With r2SCAN+rVV10, we obtain for initially bare α-quartz SiO2(0001), closed by siloxane bridges, after adsorbing 7.0 HBr per nm² (1.44 nm² cell) (remark: a rebuilt layer, which a real surface needn't reach) a total number of ruptured back bonds in the cell of 14.
With r2SCAN+rVV10, we obtain for initially bare Ru(10-10), after adsorbing 8.7 H per nm² (0.92 nm² cell) (remark: its electronic state is in doubt; r2SCAN+rVV10's magnetism here may be an artefact) a total number of ruptured back bonds in the cell of 0.
Calculations on initially bare ZrN(100), after adsorbing 14.3 O per nm² (0.84 nm² cell) with r2SCAN+rVV10 (remark: a rebuilt layer, which a real surface needn't reach; the slab may be too thin) yield a total number of ruptured back bonds in the cell of 39.
Calculations on (2×1)-reconstructed Ge(100) with one Cl on every dimer atom after Cl→F exchange of 3.1 per nm² (lateral cell area of 1.28 nm²) with r2SCAN+rVV10 yield a total number of ruptured back bonds in the cell of 0.